Formula, Symmetry, Case, Functional, Remark, Result
Fd-3m diamond doped to a level of 1.4×10²¹/cm³ by replacing 0.781% of its C with Ge, -, "periodic array of neutral dopants, at the undoped r2SCAN lattice, no spin-orbit coupling", LAK on r2SCAN geometries, the same calculation in HSE06 missed its lab check, "calculated energy gap change due to doping, between the band edges of host character -0.148 eV"
the gas-phase protolysis ScCp2Cl + HCOOH → Sc(HCOO)Cp2 + HCl, -, -, PBE0-D3(BJ)//ωB97X-D3(BJ), the same calculation in ωB97M-V missed its lab check on transition metals' reaction enthalpies, heat of reaction ΔH at 298 K -22.6 kJ/mol
"fluorinated monoclinic ZrO2(-111), with 18.0 F per nm²", -, "reaction Zr* + 4 F* + iPrOH(g) → Zr vacancy + ZrF3(OiPr)(g) + HF(g) at a top Zr atom (originally bonded to 6 F; already out on the surface, 6.4 Å from its lattice site), in a rebuilt form of the surface, 1.33 nm² cell", r2SCAN+rVV10, "this method missed its lab check on which materials etch; the surface has many rebuilt forms, and lower ones may exist; the surface is metastable, as it has a lower form", overall reaction energy per removed atom 2.88 eV
gas-phase oxidative addition of CH₃CH₂I to Ir(CH₂CHCH₂)(CO)₂ to form Ir(CH₂CHCH₂)(C₂H₅)I(CO)₂, -, -, ωB97X-D3(BJ), -, entropy change from separated reactants to the transition state on the singlet potential energy surface at 298 K and 1 bar -176.8 J/(mol K); vibrational zero-point component of Δ‡H on the singlet PES referenced to the separated reactants 0.4 kJ/mol
amorphous Si3N4 with 4.3 NH2 and 4.3 NH per nm², -, "etch step (*N)2SiF2 + HF(g) + HF(g) → (*N)SiF3 + *NH + HF(g) (HF breaking the Si-N back bond, with a second HF as the proton's relay; once the site has reacted with 1 HF), at the Si that starts bonded to F at 1.59, F at 1.60, N at 1.71 and N at 1.73 Å, whose 1.71 Å bond breaks, 1.16 nm² cell", rev-vdW-DF2//r2SCAN+rVV10, "r2SCAN+rVV10 missed its lab check on barriers; a higher saddle may lie on the way; its edge-sharing tetrahedra may be unusually reactive; one patch of a glass that a learned potential made; one site of one small amorphous model; the surface is metastable, as it has a lower form", energy of the transition state with respect to the infinitely separated reactants -0.38 eV; reverse barrier from the adsorbed products 0.97 eV
Pd(111) with 1.0 Br per nm² on its terrace, -, "etch step *Pd + *Br → PdBr(g) (the Pd is an adatom, and takes Br from the terrace), 1.05 nm² cell", r2SCAN+rVV10, r2SCAN+rVV10's magnetism here may be an artefact, ΔZPE‡ -0.01 eV
surface reaction Rh(CH₂CHCH₂)(CO)₂(ads) + O(ads) → Rh(CH₂CHCH)(CO)₂(ads) + OH(ads) on Rh(100), -, -, RPBE//rev-vdW-DF2, this method puts whole depositions too far uphill, "surface reaction energy ΔE, each adsorbate in its own cell -0.30 eV"
tetragonal SnO₂ (P42/mnm) doped with 5.7×10²⁰ cm⁻³ I (1.04% of the O sites), -, "periodic array of neutral dopants, at the undoped r2SCAN lattice, site symmetry m, no spin-orbit coupling", r²SCAN, "not checked against measurements; another form is close in energy, and other methods may prefer it", calculated centre of gravity of the impurity band in the band gap above the top of the valence band 0.20 eV; calculated offset from the valence band maximum to the bottom of the in-gap dopant band 0.18 eV; calculated energy above the VBM of the top of the impurity band in the bandgap 0.22 eV; filling fraction of the dopant-induced band in the gap 100 %; degree of localisation on I of the impurity band in the gap 34 %; fraction of the in-gap impurity band localized on the nearest neighbors of I 2 %
R3m phase of InGaZnO₄ with tantalum impurities occupying 6.25% of the zinc lattice sites (7.7×10²⁰ per cm³), -, "crystal with Ga and Zn in separate layers, periodic array of neutral dopants, at the undoped r2SCAN lattice, site symmetry m", r²SCAN, not checked against measurements, (c − c₀)/c₀ expected on cell optimisation 0.942 %; lattice strain perpendicular to the c axis upon cell relaxation 0.317 %; relative change in lattice parameter per unit dopant concentration 6.85 Å3; calculated bandgap shift caused solely by the dopants' lattice strain -0.071 eV
wurtzite (B4) ZnO with a bare (10-10) surface, -, "O atom (in ClMoO2; bonded to Mo) of reacted MoO2Cl2 (split into ClMoO2 (on O and Zn) and Cl (on Zn)), coverage 0.75 per nm²", r2SCAN on r2SCAN+rVV10 geometries, other products may be lower, "Q_Bader of O (ground state) -0.74 e; Bader charge on O in the core-hole state, including the charge of the hole -0.49 e; Bader electrons gained by the adsorbate upon core-hole creation (overestimates the charge transfer) 0.50"
normal As-As bond close to the interface between Al₂O₃ and the As-terminated In₀.₅Ga₀.₅As(001) surface, -, "1.2 Å into the In0.5Ga0.5As from interface 1, the upper As-terminated (001) face of In0.5Ga0.5As against Al2O3, total charge 0, reaction: among the atoms of As-As + HCl, a step that breaks As-As and As-H and forms As-As and As-H", HSE06, one path at one site in one model; a more direct path may be much lower; not checked against measurements, forward activation energy 1.68 eV; reverse reaction barrier 2.45 eV
bare (-111) surface of monoclinic ZrO₂, -, "C atom (bonded to 3 H and C; 2.1 Å above the adsorbate-free surface's top heavy atom; one of 2 alike) of intact adsorbed GaEt3, coverage 0.75 per nm²", PBEsol ΔSCF on r2SCAN+rVV10 geometries, "its lab check passed, but had no case like this", "C 1s binding energy (referenced to the vacuum level of the adsorbate-free surface, calibrated to one measured line) 289.17 eV"
N on Si's site with added H near the interface of pseudomorphic Si0.75Ge0.25 on Si(001), -, 7.9 Å into the Si0.75Ge0.25 from interface 1, r²SCAN, one site in one model; shallow levels aren't counted; the passivant doesn't stay bonded at the defect, charge state stable throughout the band gap of Si₀.₇₅Ge₀.₂₅ 0.00 e
pristine Cu(111), -, "one impact of a neutral 5 eV O atom, incident along the normal, on a line that passes 0.71 Å from Cu at the top and 1.90 Å from Cu at the top, slab at 0 K, at the moment of the greatest force on the projectile", RPBE on r2SCAN geometries, "not checked against measurements; one trajectory, not a mean", potential energy change ΔE_pot from the resting slab and far-off projectile 1.69 eV
In vacancy near the interface of pseudomorphic In₀.₅Ga₀.₅As on InP(001), -, "2.2 Å into the In0.5Ga0.5As from interface 1, at a site bonded to 4 As, Fermi level at the VBM of In0.5Ga0.5As, against tetragonal In", r²SCAN, one site in one model; the defect moves or rebonds away from this site; not converged with the cell's size; not checked against measurements, formation energy for a defect charge of 0 3.33 eV
"c-SrTiO₃:Ta (Pm-3m) with Ta_Ti on 12.5% of Ti sites, 2.1×10²¹ cm⁻³", -, "periodic array of neutral dopants, at the undoped r2SCAN lattice, no spin-orbit coupling", r²SCAN, not checked against measurements; forms that distort the whole host were lower, "doped-to-undoped band velocity ratio at the Fermi surface, corrected for supercell band folding 1.04; unfolded spectral weight at the Fermi level 99 %; Ta character of the band at the Fermi surface 6.4 %; fraction of the band on the replaced host atom prior to doping, at the Fermi surface 12 %"
zinc-blende GaAs, "F-43m, #216", "Wᵢ center, charge +3, spin 3/2, about Td symmetry, nucleus: As with 4 Ga at 2.45 to 2.47 Å, 6.33 Å from the atom with the most spin, mean of 24 alike", DD-PBE0 on HSE06 geometries, -, CQ(⁷⁵As) 12.4 MHz; Voronoi spin population of the atom 0.003 electrons
Si(110):H (1 H per top Si), -, "etch step H2O2(g) → H2O (near the surface, with no covalent bond to it) + O (on the site's own Si and its neighbour Si), with the surface's Si-Si parted (the first reaction of H2O2 near the Si-Si back bond of (*Si)(*SiH)2SiF), 1.25 nm² cell", transition-state theory on RPBE//r2SCAN+rVV10, r2SCAN+rVV10 missed its lab check on barriers; a structure isn't fully relaxed; another bond may react more easily, log10 of the elementary-step rate per free surface site in s⁻¹ from the gas at p = 1 Torr and T = 25 °C -10.3; log10 of the elementary-step rate per free surface site in s⁻¹ from the gas at p = 1 Torr and T = 250 °C -4.9; log10 of the elementary-step rate per free surface site in s⁻¹ from the gas at p = 1 Torr and T = 600 °C -1.8
α-quartz GeO₂, -, "Al(Ge)-V(O) associate, charge +1, atom: Al with 4 O at 1.70 to 1.97 Å, part of the defect", HSE06 ΔSCF on r2SCAN geometries, "such values missed their lab check, which had only other elements", Al 2p BE shift referenced to the aluminum-on-germanium defect with charge -1 1.85 eV
zirconium nitride (ZrN), "Fm-3m, #225", in hydrostatic tension, r²SCAN, past the first instability in r2SCAN, volumetric strain at 20% mean normal strain 72.8 %
AlSb (space group F-43m) doped with 2.7×10²⁰ cm⁻³ Zn occupying 1.56% of the Al sublattice, -, "periodic array of neutral dopants, at the undoped r2SCAN+rVV10 lattice", r²SCAN, the same calculation in HSE06 missed its lab check, SOC correction to m*_opt for the undoped host with rigid bands filled to the same hole density 19 %
substitutional Sn on the Ti site in amorphous TiB₂, -, mean over sites, RPBE on r2SCAN geometries, not checked against measurements; a learned potential made the glass; other atoms move most in some hops; some hops end in hardly any well; sites were chosen for an easy hop of the host's atom, jump barrier into an adjacent titanium vacancy 0.96 eV
Ti interstitial in a-TaN, -, "relaxed from the largest voids, mean over sites", r²SCAN, "this method missed its lab check; a learned potential made the glass; an estimate, as the glass settled further at some sites; single hops understate the barrier to diffusion", solution energy at the transition state of the lowest-barrier hop (bulk Ti reference) 0.72 eV
"AlH(CH₃)₂* → Al(CH₃)₂* + H* on RuAl(100), Al-terminated, 6.5 CH₃ nm⁻² precoverage", -, 1.07 nm² cell, rev-vdW-DF2, "this method missed its lab check on clean surfaces' barriers; the layer rearranges into a higher form than its reference, and a lower one may exist; an adsorbed state may be short-lived; the barrier may be too high, as the path starts above the reactants' lowest state", reverse activation barrier from the separately adsorbed products 0.96 eV